DFT results

## Sc2InN in P63/mmc, temperature: 750
DFT-HSE06 results
share of the heat-carrying phonons' scattering that is by four-phonon collisions at 750 K by the Boltzmann equation in HSE06: 14.2 %
free path beyond which half of the heat is carried at 750 K by the Boltzmann equation in HSE06: 9.3 nm